Calculated properties

## cubic MoBaO3, -0.5% [001] uniaxial strain
WC results
near-Fermi-level density of states (DOS, window half-width ≈ 0.2 eV): 0.367 states/eV per atom
strain-induced change in total energy: 0.221 meV/atom
tension-positive uniaxial stress: -1.273 GPa

## NaCs3Te (space group Pm-3m)
SOGGA results
lowest optical phonon frequency at Γ (imaginary shown as negative): 13.69 cm^-1

## ordered Sn0.25Ge0.75Te (space group P3m1)
vdW-DF3-opt2 results
formation energy per atom: -0.04 eV/atom

## HgSnCs2Cl6 (space group R-3), lattice parameters set to Cs2SnHgBr6 values
PET-OMAD-S (machine-learned potential) results
lowest optical phonon frequency at Γ (imaginary shown as negative): -33.49 cm^-1

## B2 IrSc
PBEsol results
B0: 184 GPa

## rock-salt tantalum carbide
HSE06 results
near-Fermi-level density of states (DOS, window half-width ≈ 0.2 eV): 0.257 states/eV per atom
average Fermi velocity: 11.69 10⁵ m/s

## ZrS (space group P4/nmm)
HSE06 results
near-Fermi-level density of states (DOS, window half-width ≈ 0.2 eV): 0.558 states/eV per atom

## CaAgAsS4 (space group I-4)
MACE-MPA-0 (machine-learned potential) results
stiffness matrix element C44: 2.56 GPa
νH: 0.384
polycrystalline longitudinal elastic wave velocity vl: 2.997 km/s
vt (polycrystal): 1.301 km/s
θD from the mean sound velocity: 147.3 K

## MgScZr (space group P4/nmm)
MACE-MPA-0 (machine-learned potential) results
B0: 48 GPa

## Hf2LiN3 (space group P-3m1)
LDA results
calculated lowest direct bandgap: 2.636 eV

## AlPtTa (space group F-43m)
PBEsol results
calculated lowest direct bandgap: 0.554 eV

## Au3Ir (space group Pm-3m), lattice parameters set to IrPd3 values
r2SCAN results
electron-phonon mass enhancement parameter λ: 0.263
mean free path of electrons at 300 K: 11.61 nm

## Pb2GeSSe5 (space group P3m1)
r2SCAN results
near-Fermi-level density of states (DOS, window half-width ≈ 0.2 eV): 0.469 states/eV per atom

## CdMg5S2Se2Te2 (space group P1)
HSE06 results
calculated lowest direct bandgap: 2.657 eV

## Sb2Ga2S5Se (space group C2)
HSE06 results
mass per unit volume: 3.873 g/cm3
average nearest-neighbour interatomic distance: 2.336 angstrom
lattice parameter along the a axis: 11.16 angstrom
cell parameter along the b axis: 6.624 angstrom
lattice parameter c: 8.849 angstrom
conventional-cell β: 125.3 deg

## MoW2TaP4 (space group C2)
optB88-vdW results
volume per atom: 15.1 Å³ per atom